DFT results

Within PBEsol ΔSCF on HSE06 geometries, a Si atom (bonded to 4 O at 1.59 to 1.65 Å; 2.5 Å from the defect's centre; 2.6 Å into the amorphous SiO2 from the interface) at interstitial O (charge 0; 1.6 Å into the amorphous SiO2 from the interface) in a stack of SiO2 on InGaZnO4 (both amorphous) (remark: atoms' shifts narrowly missed their lab check; one small model of the interface; the frozen core made Si's shifts 12% too large in test molecules) is found to have a core-level Si 2p binding-energy shift (relative to the mean line inside the amorphous SiO2 without the defect) of 0.10 eV, an initial-state part of the Si 2p shift (relative to the mean line inside the amorphous SiO2 without the defect) of 0.29 eV and a final-state (screening) part of the Si 2p shift (relative to the mean line inside the amorphous SiO2 without the defect) of -0.19 eV. Within HSE06 ΔSCF, a Si atom (bonded to 3 O at 1.59 to 1.89 Å and 1 Si at 2.35 Å; 3.3 Å from the defect's centre; 0.6 Å into the amorphous SiO2 from the interface) at a Si dangling bond (backed by three O) (charge +1; 1.0 Å into the amorphous SiO2 from the interface) in a stack of model structure 2 for the SiO2-on-Si(111) system (remark: atoms' shifts narrowly missed their lab check; one small model of the interface; the frozen core made Si's shifts 12% too large in test molecules; includes this model's interface dipole) is found to have a core-level Si 2p binding-energy shift (relative to the mean line inside the Si without the defect) of 3.80 eV. Within r²SCAN ΔSCF on HSE06 geometries, a Si atom (bonded to 3 O at 1.65 to 1.66 Å and 1 Si at 2.42 Å; 1.4 Å from the defect's centre; 5.2 Å into the amorphous SiO2 from the interface) at an O vacancy (charge 0; 6.2 Å into the amorphous SiO2 from the interface) in a stack of monoclinic HfO2(001) on amorphous SiO2 (remark: atoms' shifts narrowly missed their lab check; one small model of the interface; the frozen core made Si's shifts 12% too large in test molecules) is found to have a core-level Si 2p binding-energy shift (relative to the mean line inside the amorphous SiO2 without the defect) of -0.56 eV. Within r²SCAN ΔSCF, Cl on C's site in 4H-SiC [P63mc] (4H polytype, charge +1, on the C site with 4 Si at 1.88 to 1.90 Å, atom: Si with 3 C at 1.84 to 1.85 Å and 3 Si at 2.48 to 2.50 Å, 2.6 Å from the defect) (remark: such values missed their lab check; the ground state's spin is unsure; the frozen core may make Si's shifts 10 to 20% too large) is found to have a core-level Si 2p binding-energy shift (relative to the same site in the perfect crystal) of -0.87 eV, a core-level Si 2p binding-energy shift (relative to the mean over Si's sites in the perfect crystal) of -0.89 eV, an initial-state part of the Si 2p shift (relative to the same site in the perfect crystal) of -0.34 eV and a final-state (screening) part of the Si 2p shift (relative to the same site in the perfect crystal) of -0.53 eV.